DFT results

Formula & Symmetry & System & Theory & Remark & Result \\
\hline
the gas-phase dissociative electron attachment e⁻ + TaHF4 → TaHF3⁻ + F & - & - & PBE0-D3(BJ)//ωB97X-D3(BJ) & not checked against measurements & thermodynamic threshold (T = 0 K) 4.88 eV \\
argutite (GeO₂) & - & - & r2SCAN meta-GGA & - & phonon ω_max (144-site supercell, no LO/TO splitting) 864 cm^-1 \\
(303̄1) twin interface in MoP (WC type) & - & - & r2SCAN meta-GGA & not checked against measurements; the cut leaves faces that lie above the crystal's plain ones & W_sep 3.50 J m⁻² \\
amorphous Si₂N₂O network & - & reaction Si-O + NH3 → Si-NH2 + H-O of one molecule with one Si-O bond, scission of a representative 1.61 Å bond, with 1 O and 3 N around the attacked silicon and 2 Si subtending 163° at the leaving oxygen & transition-state theory on r2SCAN+rVV10 & not checked against measurements; a learned potential made the glass; other bonds change too; the highest of 2 saddles; a higher saddle may lie on the way; no tunnelling or back reaction & decadic logarithm of the rate in s⁻¹, normalised per bond, with the dissolved molecules in equilibrium with 1 bar of gas at 400 °C -17.6; decadic logarithm of the rate in s⁻¹, normalised per bond, with the dissolved molecules in equilibrium with 1 bar of gas at 900 °C -7.9 \\
bare a-InGaZnO₄ & - & C atom (in C6H15O3Si; bonded to 3 H and C; one of 3 alike) of reacted Si(OEt)4 (split into C6H15O3Si (on O and Zn) and C2H5O (on Zn)), θ = 0.86 nm⁻² & HSE06 ΔSCF on r2SCAN+rVV10 geometries & not checked against measurements; one small patch, and a learned potential made the glass; other products may be lower & core-level C 1s binding-energy shift (relative to C bonded to 3 H and C in gaseous Si(OEt)4) 0.09 eV \\
the reaction HCN* → CN* + H* on Mo/Si-terminated tetragonal MoSi2(110) & - & - & optB88-vdW//rev-vdW-DF2 & not checked against measurements & reaction energy at infinite separation of the adsorbed species 0.98 eV \\
(401)[010] STGB in rutile TiO₂ & - & - & GGA-PBEsol & from thin grains and few k-points, so it can be tenths of an eV off; the two grains' band edges are offset, which narrows the gap; may depend on the cell's size; a lower structure may exist; the boundary is a wide layer & E_HOMO − E_VBM,bulk -0.21 eV; lowest unoccupied level relative to the bulk CBM 0.12 eV \\
alpha-quartz SiO₂ & P3₂21 & Mg–C defect pair (MgSi–CO), charge +1, C1 symmetry, local vibrational mode: the only one, mainly a stretch of O-C & RPBE at r2SCAN's lattice & its lab check passed, but had no case like this; may lie within the host's longitudinal optical band & harmonic mode frequency ω (72-site supercell, Brillouin zone sampled at one point) 1240 cm^-1 \\
gas-phase reaction HfCp2(NH2)2 → HfCp2(NH2) + NH2 & - & - & a collision-limit estimate on ωB97M(2)//PBE0-D3(BJ) & not checked against measurements & log10(k∞,max/s⁻¹) at 200 °C -22.2; log10(k∞,max/s⁻¹) at 300 °C -15.3; log10(k∞,max/s⁻¹) at 400 °C -10.4 \\
Cr + As system (two neutral atoms in free space) & - & pair energy minus the sum of the isolated-atom energies, lowest state found & scalar-relativistic MP2 & not checked against measurements & E_int at R = 1.6 Å 6.356 eV; E_int at R = 1.8 Å 1.404 eV; E_int at R = 2 Å -0.588 eV; E_int at R = 2.2 Å -1.286 eV \\
Cu(111) (clean surface) & - & reaction MoCp2H2 → MoH2(C5H5)* + C5H5* (MoCp2H2 = bis(cyclopentadienyl)dihydridomolybdenum), 0.88 nm² of surface per supercell & optB88-vdW//r2SCAN+rVV10 & r2SCAN+rVV10 missed its lab check on barriers; a higher saddle may lie on the way; the saddle covers only part of the step & ETS − EIS, with the adsorbed state as initial state (IS) 1.19 eV; transition-state energy relative to the separated reactants -0.03 eV \\
freestanding ZrO₂ membrane with (011) faces and 8 cation layers, derived from the polar oIII polymorph (Pca2_1) & - & polar axis along c, N-for-O substitution on the positive face and H⁺ adsorption on the negative face, 1 of each per 38 Å² cell & PBEsol on r2SCAN+rVV10 geometries & not checked against measurements; rough, as the bare film leaves this phase & formation energy per surface charge pair from the bare film and NH₃, with H₂O as byproduct (negative values are favorable) 2.240 eV \\
baddeleyite-type HfO₂ & - & interstitial Co (Coᵢ), charge +3, spin 1, about Ci symmetry, nucleus: O with 4 Hf at 2.15 to 2.27 Å, 2.58 Å from the atom with the most spin, mean of 2 alike & HSE06 hybrid DFT & - & ¹⁷O A_iso -8.47 MHz; A_dip(¹⁷O) (A∥ = A_iso + 2A_dip) -3.70 MHz; integrated spin magnetization in the atom's Voronoi volume 0.037 electrons; atomic s spin population ρs (PAW sphere) 0.002 electrons; p-projected spin magnetization within the atom's PAW sphere 0.033 electrons \\
Ir(Me-amd)(CO)₂/(CH₃)₃CNH₂ process for thermal Ir ALD on Ir(111) & - & doses: 10 Pa for 2 s then 100 Pa for 10 s, with 5 s purges, Me-amd: N,N'-dimethylacetamidinate & a mean-field microkinetic model on RPBE//rev-vdW-DF2 (worse than guessing on published processes) & this model missed its lab check; the model has no sink for the precursor's carbon, so any that stays limits growth; no growth of Ir, with solid C favoured; that may be false, as this functional puts deposition too far uphill & net number of Ir atoms deposited per unit area per cycle at 300 °C 0.14 atoms/nm² \\
a-Al₂O₃ with an OH site density of 7.2 sites/nm² & - & pivalic acid adsorbed, 1.11 nm² of surface per supercell & transition-state theory on optB88-vdW//r2SCAN+rVV10 & not checked against measurements; includes a surface proton's move; one patch of a glass that a learned potential made; the slab has a lower form & Arrhenius E_des for intact molecular desorption at 250 °C 1.51 eV; log10 of the molecular desorption rate constant in s⁻¹ at 150 °C 0.5; log10 of the molecular desorption rate constant in s⁻¹ at 250 °C 4.0; log10 of the molecular desorption rate constant in s⁻¹ at 350 °C 6.3; log10 of the molecular desorption rate constant in s⁻¹ at 450 °C 8.0 \\
O-vacancy defect in a-In-Ga-Zn-O of metal composition In:Ga:Zn = 1:1:4 (atomic) & - & 156-atom supercell, sample 3 & HSE06 + transition-state theory with r2SCAN prefactors & a learned potential made the glass; not checked against measurements; the highest saddle's energy is only estimated & log10(D [cm²/s]) (q = +2, T = 100 °C) -20.6; log10(D [cm²/s]) (q = +2, T = 200 °C) -16.6; log10(D [cm²/s]) (q = +2, T = 300 °C) -14.0; log10(D [cm²/s]) (q = +2, T = 400 °C) -12.1 \\
gaseous SiH(NH2)3 & - & name: triaminosilane & CCSD(T)//ωB97X-D3(BJ) & not checked against measurements & vertical IP 9.41 eV; IE_ad 8.86 eV \\
the aqueous cleavage of the Si-N bond of Si(NHSiH3)F2-NHSiH3 (a cluster model of silicon nitride) by water (helped by H3PO4) & - & 3 further explicit waters, etchant at 1 mol/L, associative path & PBE0-D3(BJ)/SMD//B3LYP-D4 & this method missed its lab check & Gibbs free energy of association of the separated reactants into the reactant complex at 25 °C 21.8 kJ/mol; Gibbs free energy of the first transition state (Si-O bond formation) relative to the separated reactants at 25 °C 35.3 kJ/mol; relative Gibbs energy of intermediate 1 (adduct, 25 °C, separated reactants = 0) 24.7 kJ/mol; TS2 free energy vs. free reactants (2 H transfers, 25 °C) 24.4 kJ/mol; second-intermediate free energy referenced to the free reactants (adduct, 25 °C) 2.9 kJ/mol; ΔG(TS3, H transfer) vs. separated reactants at 25 °C 32.4 kJ/mol \\
breaking of the H–O bond of surface-bound OH, giving H* and O*, on Mo(110) predosed to 10.7 O per nm² & - & slab area 1.12 × 10⁻¹⁴ cm² per cell & optB88-vdW//rev-vdW-DF2 & the same calculation in rev-vdW-DF2 missed its lab check on clean surfaces' barriers; the layer rearranges into a lower form than its reference; the layer has a lower arrangement that the search missed & reverse activation barrier from the separately adsorbed products 1.75 eV \\
Al(C₂H₅)Cl₂ adsorbed on NiAl(110) exposing both Al and Ni atoms & - & - & RPBE//rev-vdW-DF2 & the same calculation in rev-vdW-DF2 missed its lab check on binding energies & ΔG_ads (harmonic approximation, 200 °C, 10 Pa) 0.74 eV; ΔG_ads (harmonic approximation, 300 °C, 10 Pa) 1.01 eV; ΔG_ads (harmonic approximation, 400 °C, 10 Pa) 1.27 eV \\
interstitial F at the coincidence interface of tetragonal WSi₂(110) with Ti-terminated TiN(111) & - & 1 solute per 0.71 nm², 4:9 surface unit cell match, twist angle 0.2°, TiN strain 1.2% and 0.4% & RPBE & the same calculation in r2SCAN missed its lab check; an idealized interface, with no sites tried inside the TiN; the conductor would break within itself first & Rice-Wang ΔW_sep per solute, solute retained on the cleaved TiN surface (< 0 embrittling) -4.04 eV \\
Ni(CO)4 adsorbed on Ni(111) & - & - & r2SCAN+rVV10//rev-vdW-DF2 & the same calculation in rev-vdW-DF2 missed its lab check on binding energies; some starts fell apart, so it may be short-lived & ΔG_ads (harmonic approximation, 200 °C, 10 Pa) -1.78 eV; ΔG_ads (harmonic approximation, 300 °C, 10 Pa) -1.51 eV; ΔG_ads (harmonic approximation, 400 °C, 10 Pa) -1.25 eV \\
Hf₀.₅Zr₀.₅O₂ (polar orthorhombic Pca2₁) doped with Mn on 6.25% of the cation sublattice and charge-balanced by vacancies on 3.12% of O sites & - & stress-free, single Hf₁₅Zr₁₅Mn₂O₆₂ special quasirandom structure, collective polarization reversal through the Pbcm intermediate with oxygen crossing the cation planes & GGA-PBEsol & not checked against measurements & switching barrier Eb 137.6 meV per formula unit; energy of the polarization-reversed state with respect to the starting state, for a fixed dopant arrangement 1.2 meV per formula unit; spontaneous polarization Ps (half the switched charge along c) 64.5 μC cm⁻² \\
amorphous indium-gallium oxide (2:1 In:Ga) & - & O atom (bonded to 2 In and 2 Ga; 3.80 Å from the defect) at interstitial H (charge -1; as a hydroxyl; nearest metals Ga at 2.3 Å, In at 2.6 Å, Ga at 2.7 Å, In at 3.0 Å and Ga at 3.5 Å) & r2SCAN meta-GGA & such values missed their lab check; a learned potential made the glass; it may ionize in a larger cell; metals trap two of the electrons, and in HSE06 such forms are almost never as stable as charge +1; includes a lasting rearrangement of the glass & ¹⁷O NMR quadrupolar coupling parameter C_Q -2.02 MHz; quadrupolar asymmetry parameter ηQ 0.49 \\